First-principles data

ordered AlSb0.75As0.25 [P-43m], B_{i} defect, an ordered alloy
functional: r2SCAN+rVV10
d_min(B–Al), q = +1: 2.01 Å
d_min(B–Al), q = 0: 2.05 Å
d_min(B–As), q = -1: 1.98 Å

rock salt ZnS with Ca on 33.3% of the cation sites, stress-free, one quasi-random Zn32Ca16S48 cell
functional: DFT-LDA
remark: the same calculation in r2SCAN+rVV10 missed its lab check
ΔE vs. wurtzite (B4): 134.1 meV per formula unit

amorphous form of InGaZnO4, H atom (neighbours Ga at 1.70 Å (which has 5 O), In at 1.88 Å (4 O); nearest O at 2.31 and 2.37 Å) at an O vacancy with one H 2.9 Å away (charge 0; as H on metal; the missing O was bonded to 3 In and 1 Ga; the metals nearest to the vacant site are In at 1.8 Å, In at 2.2 Å, Ga at 2.2 Å, In at 3.4 Å and In at 3.6 Å)
functional: r²SCAN
remark: a learned potential made the glass; it may ionize in a larger cell; this form is never the stable one in HSE06
s-like net spin within the atom's PAW radius: 0.039 electrons

non-crystalline In–Ga–Zn oxide with [In]:[Ga]:[Zn] = 5:1:3, Zn atom (bonded to 4 O; 3.53 Å from the defect) at an O vacancy holding one H (charge -1; as H on metal; the missing O was bonded to 2 In and 2 Zn; nearest metals In at 1.6 Å, In at 2.0 Å, Zn at 2.1 Å, Zn at 3.2 Å and Zn at 3.5 Å)
functional: LAK on r2SCAN geometries
remark: such values missed their lab check; a learned potential made the glass; metals trap two of the electrons, and in HSE06 such forms are almost never as stable as charge +1
⁶⁷Zn NMR quadrupolar coupling parameter C_Q: 28.8 MHz

α-Al2O3, Ga_{Al}–Ga_{Al} pair, charge -1, spin 1/2, about C1 symmetry, nucleus: Al with 6 O at 1.80 to 1.99 Å, 3.72 Å from the atom with the most spin
functional: DD-PBE0 on HSE06 geometries
remark: this charge is never the stable one
²⁷Al quadrupolar coupling constant: -5.09 MHz
atomic spin population (Voronoi partitioning): 0.003 electrons

H-passivated InN(0001), except at the reaction site, reaction CH3* + H* → CH2* + H2(g) (elimination from an adsorbed fragment; the group's H leaves with the other site's H) at two neighbouring top atoms (In-CH3 and In-H), H on three top atoms in four, 1.30 nm² cell
functional: r2SCAN+rVV10
qB(reacting In, TS): 1.50 e
qB(reacting C, TS): -0.75 e

TaN [P-6m2], Br_{i} defect, Br takes a site of N and pushes that atom out, under 1 bar of Br2, if no compound forms
functional: PBEsol on rescaled r2SCAN geometries
remark: not checked against measurements; the small cell strains the interstitial, raising its energy
log10 of the bromine solubility (atoms per host atom) at 100 °C: -158.9
log10 of the bromine solubility (atoms per host atom) at 400 °C: -90.3
log10 of the bromine solubility (atoms per host atom) at 800 °C: -58.5

HfO2/SiO2 on Si0.5Ge0.5(001) strained to Si, Si atom (bonded to 2 Si at 2.35 to 2.41 Å and 1 Ge at 2.40 Å; 0.0 Å from the defect's centre; 0.6 Å into the Si0.5Ge0.5 from the Si0.5Ge0.5/SiO2 interface at the channel's upper face) at a Si dangling bond (backed by two Si and one Ge) (charge 0; spin moment 1 μB; 0.6 Å into the Si0.5Ge0.5 from the Si0.5Ge0.5/SiO2 interface at the channel's upper face) in a stack
functional: HSE
remark: one small model of the interface; the alloy is an ordered stand-in
net charge on Si from ground-state IAO population analysis: -0.03 e

OH-terminated amorphous HfO2 (6.7 OH nm⁻²), N atom (in C12H33HfN4; bonded to H, 2 C and Hf) of reacted Hf(NEtMe)4 (turned into C12H33HfN4 (with H from the slab, on O)), coverage 0.42 per nm²
functional: r2SCAN on r2SCAN+rVV10 geometries
remark: one small patch, and a learned potential made the glass; other products may be lower
Q_Bader of N (ground state): -1.17 e
Q_Bader of N (final state, incl. core-hole charge): -1.19 e
Bader electrons gained by the adsorbate upon core-hole creation (overestimates the charge transfer): 0.07

unmodified AlN (10-10) surface, ordered monolayer of the carboxylic acid C7H6O2 (R-COOH → RCOO* + H*, R = phenyl, H* on a surface anion), 2.59 molecules per nm², 2 per cell
functional: BEEF-vdW on rev-vdW-DF2 geometries
remark: this kind of calculation missed its lab check; such changes were mostly too negative
Φ_coated − Φ_uncoated (step in E_vac at zero band bending): -1.55 eV

reaction Hf(HN(CH3)2)(N(CH3)2)2N* → Hf(N(CH3)2)2N* + HN(CH3)2* on Hf/N-terminated HfN(100)
functional: RPBE//rev-vdW-DF2
remark: this method puts whole depositions too far uphill
ΔE of reaction with adsorbates at infinite separation: 0.28 eV

alpha-quartz SiO2, Al_{Si}–C_{Si} pair, net spin 2 μB at charge +1 and 1 μB at charge 0
functional: HSE
total mass-weighted distortion ΔQ (+1/0): 2.10 amu^½ Å
maximum ionic displacement between the +1 and 0 charge states: 0.20 Å

Hf(N(CH3)2)3Cp adsorbed on Si-terminated HfSi(210) (axes b < c < a)
functional: detailed balance with unit sticking on optB88-vdW//rev-vdW-DF2
remark: the same calculation in rev-vdW-DF2 missed its lab check on binding energies
log10 of the desorption rate constant in s⁻¹ at 200 °C: 2.7
log10 of the desorption rate constant in s⁻¹ at 300 °C: 5.8
log10 of the desorption rate constant in s⁻¹ at 400 °C: 8.0

vacant Si site near the interface of SiO2 on 4H-SiC(1-100), 1.1 Å into the 4H-SiC from interface 2, at a site bonded to 3 C + 1 O
functional: HISS
remark: one site in one model; the defect moves or rebonds away from this site; the same calculation in HSE06 missed its lab check
+2/+1 CTL referenced to the 4H-SiC VBM: 1.55 eV
+1/0 CTL referenced to the 4H-SiC VBM: 2.08 eV

amorphous In-Zn oxide (In:Zn = 2:1), O atom (bonded to 1 In and 3 Zn; 3.63 Å from the defect) at an O vacancy (charge +2; the missing O was bonded to 2 In and 1 Zn; nearest metals Zn at 1.5 Å, In at 2.1 Å, Zn at 2.7 Å, In at 2.9 Å and Zn at 3.1 Å)
functional: LAK on r2SCAN geometries
remark: such values missed their lab check; a learned potential made the glass
¹⁷O quadrupolar coupling constant C_Q: -2.09 MHz

hydrolysis of the Si–Br bond in Si(SiH3)3–Br (a cluster model of halogen-etched silicon) in aqueous solution, 4 further explicit waters, in pure water, associative path
functional: r2SCAN-D4/SMD//B3LYP-D4
remark: this method missed its lab check
free energy of the pre-reaction complex with respect to the isolated reactants at 25 °C: 26.6 kJ mol⁻¹
free energy of the adduct intermediate relative to the isolated reactants at 25 °C: 13.4 kJ mol⁻¹
Gibbs free energy of the product complex relative to the separated reactants at 25 °C: -17.9 kJ mol⁻¹